Simulation summary

monoclinic Hf₂TiN₂(201) surface (C2/m, #12) by DFT (r2SCAN) → specific surface energy 2.0 J m-2
tetragonal CePd₂Al₂(102) surface (P4/nmm, #129) by DFT (r2SCAN) → WF 4.0 eV
tetragonal Li₂HgSnSe₄ (I-42m, #121) by DFT (r2SCAN) → net magnetization 0.0 μB per atom
defect chalcopyrite ZnGa2Se4 (I-4) by DFT (r2SCAN) → ρ_calc 5.10 g/cm3, signed distance to the hull of all other phases (positive above) -26 meV/atom, cohesive energy 3.24 eV atom⁻¹ [measured: density 5.21 g/cm³ (defect chalcopyrite, structure assignment uncertain)]
hexagonal Gd₅Pb₃ (P6₃/mcm, #193) by DFT (r2SCAN) → ρ_calc 9.56 g/cm3, signed distance to the hull of all other phases (positive above) -34 meV/atom, cohesive energy 4.27 eV atom⁻¹, N(EF) 0.30 per eV per atom
Rb2Mg2S3 (C2/m) by hybrid DFT (HSE06) → calculated bandgap energy 3.4 eV
fcc lanthanum by DFT (r2SCAN) → ρ_calc 6.24 g/cm3, signed distance to the hull of all other phases (positive above) 12 meV/atom, cohesive energy 3.92 eV atom⁻¹, N(EF) 1.97 per eV per atom [measured: density 6.17 g/cm³ (β (cubic)); La (P63/mmc): cohesive energy 431 kJ/mol (atomisation enthalpy)]
orthorhombic LuNiC₂ (Amm2, #38) by r2SCAN+DMFT at 600 K with a fixed double counting, paramagnetic → DMFT bandgap Eg in the PM phase 0.0 eV, m*/m_DFT from DMFT 1.07, Sommerfeld parameter γ per f.u. in dynamical mean-field theory (DMFT) 2.3 mJ/(mol K²), maximum instantaneous local moment along a single axis (DMFT) 1.04 μ_B, largest dynamically screened local magnetic moment along a single axis in the paramagnetic phase (DMFT) 0.01 μ_B
orthorhombic BaMgH₄(010) surface (Cmcm, #63) by DFT (r2SCAN) → specific surface energy 0.3 J m-2
orthorhombic Sr₂Cu₄Zn₅ (Fmmm, #69) by DFT (r2SCAN) → net magnetization 0.0 μB per atom
cubic Hg₃CdS₄ (P-43m, #215) by r2SCAN+rVV10 → modulus of elasticity in shear 14 GPa, Young's modulus 38 GPa
trigonal Zn₃MnS₄ (P3m1, #156) by r2SCAN+rVV10 → ρ_calc 3.98 g/cm3, signed distance to the hull of all other phases (positive above) 11 meV/atom, cohesive energy 3.60 eV atom⁻¹
orthorhombic La₃BiO₇ (Cmcm, #63) by DFT (r2SCAN) → net magnetization 0.0 μB per atom
orthorhombic NaSm₂Rh₂ (Immm, #71) by DFT (r2SCAN) → E_form -0.4 eV atom⁻¹
monoclinic BaBS₃ (P2₁/c, #14) by DFT (r2SCAN) → E_form -1.3 eV atom⁻¹
Sc2Ni3Ge5 (Cmc21) by DFT (r2SCAN) → E_form -0.5 eV atom⁻¹